DFT results

Compound, Symmetry, Theory, Result
Hf8Rh3Ag, P4/mmm, r2SCAN meta-GGA, ε2^inter(3 eV) 16; ε2^inter(5 eV) 9.0
Tl2CdSnTe4, I-42m, r²SCAN+rVV10, shear elastic modulus 14.8 GPa; Young's modulus (Y) 37.5 GPa; Poisson's ratio σ 0.27; crystallographic density Dx 7.31 g/cc; inverse volume compressibility 26.3 GPa; A^U 0.20
C₁₀H₁₃BiI₂O₂, C2/c, r²SCAN+rVV10, splitting of the top two valence bands 0.00 eV
inverse Heusler Fe₂RhSi, -, r²SCAN+SOC, Rh orbital moment for magnetization along the a axis 0.008 μ_B
Cu3 Pd2 Pt4, P3m1, r2SCAN meta-GGA, shortest Pd–Cu bond length 2.62 angstrom; shortest Pt–Cu bond length 2.64 angstrom
Li2 P1 Pd3, R3̄m, r2SCAN meta-GGA, Vzz(Li) 0.00 ×10²¹ V/m²; Vzz(P) -2.29 ×10²¹ V/m²; electric field gradient asymmetry η at the phosphorus nucleus 0.00
P2 S1 Sc6 Se3, C2/m, r2SCAN meta-GGA, Fermi-level density of states 0.39 per eV per atom
Tb2AuAl6Si4, R-3m, r2SCAN meta-GGA, ε2^inter(3 eV) 16; ε2^inter(5 eV) 11
N2 Sr4 Te1, Cmcm, r²SCAN+rVV10, "a-axis hole mass mh,a 0.96 m_0; hole effective mass along [010] 2.9 m_0; c-axis hole effective mass 3.0 m_0"
LaNi3Ir2, Cmmm, r2SCAN meta-GGA, Fermi-level density of states 0.81 per eV per atom
C₄H₃₂N₂O₂₀P₄Zn, P1̄, r²SCAN+rVV10, density of states effective mass for electrons 0.74 m_0; Nc at room temperature 1.6e+19 cm^-3; ΔE to next CB 0.92 eV; valence-band hole effective mass 22 m_0; hole DOS effective mass 11 m_0; hole effective density of states (Nv) at room temperature 9.1e+20 cm^-3
Co2 Cu1 Fe3 O24 P6, P1, r²SCAN+U, Fermi-level DOS projected onto Cu 3d orbitals (per eV per Cu atom) 0.033; Fermi-level DOS projected onto Co 3d orbitals (per eV per Co atom) 0.33; Fermi-level DOS projected onto Fe 3d orbitals (per eV per Fe atom) 0.066; Fermi-level DOS projected onto P 3p orbitals (per eV per P atom) 0.003; Fermi-level DOS projected onto O 2p orbitals (per eV per O atom) 0.13
Ag1 Cl4 Mn1 Tl1, P2₁/m, r²SCAN+U+rVV10 shifted to the HSE06 gap, refractive index n (λ → ∞) 1.92; clamped-ion dielectric permittivity ε(∞) 3.69; refractive index at 589 nm 1.97; long-wavelength refractive-index anisotropy 0.077; Δn at 589 nm 0.085; Abbe number Vd 28
F8 Na6 V1, Fm3̄m, HSE06 hybrid DFT, maximum absolute site-projected moment within V spheres 2.26 μ_B
UMo13P9, P-6m2, r2SCAN meta-GGA, "free-carrier plasma energy without interband screening 2.25 eV; minimum Drude plasma frequency over polarization directions 1.72 eV; solar absorptance of an opaque sample 40 %; luminous transmittance of a 10 nm thick film 20 %; mean ε2 over 800–2500 nm (interband only, no Drude term) 57"
Al1 Au4 In2 Sr2, I4/mmm, r2SCAN meta-GGA, ε2^inter(3 eV) 9.0; ε2^inter(5 eV) 4.0